DFT results

PET-OMAD-S (machine-learned potential) run on AgSe3 (P4/mmm) finished: formation energy = 0.12 eV per atom
GW (G0W0@PBE) run on HfZrS3Se (P3m1), +1% uniaxial strain along [0001] finished: calculated band gap = 1.08 eV